Simulation summary

formula & space group & theory & remark & result & lab value \\
\hline
HfNb2O7 & Pa-3 & r2SCAN & - & crystal density 4.069 g/cm^3; average nearest-neighbor distance 1.856 Å; a-axis lattice constant 9.195 Å; average Nb-site bond length (4 nearest neighbors) 1.843 Å & - \\
InGa₂P₃ (indium gallium phosphide) & Pmm2 & r2SCAN & - & crystal density 4.370 g/cm^3; average nearest-neighbor distance 2.395 Å; a-axis lattice constant 3.953 Å; b-axis length 11.89 Å; unit-cell parameter c 5.613 Å; average P-site bond length (4 nearest neighbors) 2.428 Å & - \\
Al₇GaN₄As₄ & R3m & r2SCAN & - & crystal density 3.968 g/cm^3; average nearest-neighbor distance 2.083 Å; a-axis lattice constant 3.536 Å; unit-cell parameter c 71.22 Å; average As-site bond length (4 nearest neighbors) 2.343 Å & - \\
LuAgZn₂ intermetallic & Fm-3m & r2SCAN & - & crystal density 9.855 g/cm^3; average nearest-neighbor distance 2.829 Å; a-axis lattice constant 6.532 Å; average Lu-site bond length (8 nearest neighbors) 2.829 Å & - \\
Zr3PtS4Se2Te2 & P1 & rVV10 & - & crystal density 5.550 g/cm^3; average nearest-neighbor distance 2.574 Å; a-axis lattice constant 6.495 Å; b-axis length 7.229 Å; unit-cell parameter c 7.472 Å; average Zr-site bond length (6 nearest neighbors) 2.705 Å & - \\
YHf₂NbO₈ (yttrium hafnium niobium oxide) & I-4 & HSE06 & - & crystal density 7.979 g/cm^3; average nearest-neighbor distance 1.989 Å; a-axis lattice constant 5.139 Å; unit-cell parameter c 10.51 Å; average Y-site bond length (4 nearest neighbors) 2.266 Å & - \\
Ga₂In₂Te₅Se & Cm & r²SCAN+D3(BJ) & - & crystal density 5.787 g/cm^3; average nearest-neighbor distance 2.639 Å; a-axis lattice constant 21.73 Å; b-axis length 4.157 Å; unit-cell parameter c 6.917 Å; conventional unit cell angle β 94.00 degrees & - \\
ScAl₅N₆ (scandium aluminum nitride) & P31m & r2SCAN & - & crystal density 3.327 g/cm^3; average nearest-neighbor distance 1.899 Å; a-axis lattice constant 5.515 Å; unit-cell parameter c 5.000 Å; average Sc-site bond length (4 nearest neighbors) 2.101 Å & - \\
Pb₂Te₃ (lead telluride) & R-3m & r²SCAN+rVV10 & - & crystal density 7.928 g/cm^3; average nearest-neighbor distance 3.128 Å; a-axis lattice constant 4.496 Å; unit-cell parameter c 28.62 Å; average Pb-site bond length (6 nearest neighbors) 3.173 Å & - \\
Sn₂ZrSSe₅ & P3m1 & r²SCAN+rVV10 & - & crystal density 5.467 g/cm^3; average nearest-neighbor distance 2.678 Å; a-axis lattice constant 3.786 Å; unit-cell parameter c 18.48 Å; average Zr-site bond length (6 nearest neighbors) 2.691 Å & - \\
BaGeS₂ & Pm & r2SCAN & - & crystal density 4.292 g/cm^3; average nearest-neighbor distance 2.544 Å; a-axis lattice constant 4.454 Å; b-axis length 4.172 Å; unit-cell parameter c 5.954 Å; conventional unit cell angle β 106.6 degrees & - \\
Na₂FrAsSe₄ & I-42m & r2SCAN & - & crystal density 4.144 g/cm^3; average nearest-neighbor distance 2.654 Å; a-axis lattice constant 7.588 Å; unit-cell parameter c 9.185 Å; average distance from the Se site to the atoms in its nearest-neighbour shell 2.327 Å & - \\
Ta₅Nb₃Pt₂ intermetallic & Amm2 & r2SCAN & - & crystal density 15.00 g/cm^3; average nearest-neighbor distance 2.775 Å; a-axis lattice constant 3.552 Å; b-axis length 4.384 Å; unit-cell parameter c 22.38 Å; mean interatomic distance between tantalum and its 14 nearest neighbouring atoms 3.045 Å & - \\
Zr₂N (zirconium nitride) & I4₁/amd & r2SCAN & - & crystal density 6.624 g/cm^3; average nearest-neighbor distance 2.240 Å; a-axis lattice constant 4.522 Å; unit-cell parameter c 9.632 Å; average Zr-site bond length (3 nearest neighbors) 2.258 Å & - \\
sodium tetrafluorobromate & I-4 & PBEsol & doubtful & crystal density 2.466 g/cm^3; a-axis lattice constant 7.264 Å; unit-cell parameter c 4.565 Å & - \\
Pb₄SrSeS₄ & Imm2 & r2SCAN & - & crystal density 6.796 g/cm^3; average nearest-neighbor distance 2.996 Å; a-axis lattice constant 4.264 Å; b-axis length 6.033 Å; unit-cell parameter c 21.34 Å; mean interatomic distance between selenium and its 6 nearest neighbouring atoms 3.053 Å & - \\
Zn₂Hg₂SeTe₃ & P-4m2 & HSE06 & - & crystal density 6.776 g/cm^3; average nearest-neighbor distance 2.676 Å; a-axis lattice constant 4.411 Å; unit-cell parameter c 12.51 Å; average Hg-site bond length (4 nearest neighbors) 2.811 Å & - \\
K₃RbZnAs₂ (potassium rubidium zinc arsenide) & R3m & r2SCAN & - & crystal density 2.643 g/cm^3; average nearest-neighbor distance 2.923 Å; a-axis lattice constant 5.829 Å; unit-cell parameter c 26.78 Å; average Zn-site bond length (2 nearest neighbors) 2.288 Å & - \\
CdGePSb & I2₁2₁2₁ & r2SCAN & - & crystal density 5.248 g/cm^3; average nearest-neighbor distance 2.501 Å; a-axis lattice constant 5.960 Å; b-axis length 6.159 Å; unit-cell parameter c 11.65 Å; average Sb-site bond length (4 nearest neighbors) 2.699 Å & - \\
Zn₃GeN & Pm-3m & r2SCAN & - & crystal density 6.654 g/cm^3; average nearest-neighbor distance 2.237 Å; a-axis lattice constant 4.132 Å; average Zn-site bond length (2 nearest neighbors) 2.066 Å & - \\
In5As3Sb2 & Imm2 & r2SCAN & doubtful: two programs disagree under PBEsol & crystal density 5.574 g/cm^3 & - \\
lanthanum ditelluride & C2/m & r2SCAN & - & crystal density 5.832 g/cm^3; average nearest-neighbor distance 3.122 Å; a-axis lattice constant 9.143 Å; b-axis length 5.805 Å; unit-cell parameter c 8.597 Å; conventional unit cell angle β 100.4 degrees & LaTe2 (Fe2As structure, P4/nmm): density 6.82 g/cm³ \\
AlSeH & P1 & rVV10 & - & crystal density 2.747 g/cm^3; average nearest-neighbor distance 1.907 Å; a-axis lattice constant 3.803 Å; b-axis length 3.804 Å; unit-cell parameter c 10.32 Å; average Al-site bond length (4 nearest neighbors) 2.510 Å & - \\
TiAs₂O₆Cl₂ & P-3 & HSE06+D3 & - & crystal density 2.753 g/cm^3; average nearest-neighbor distance 1.774 Å; a-axis lattice constant 5.138 Å; unit-cell parameter c 9.618 Å; average distance from Cl to the nearest atom 2.104 Å & - \\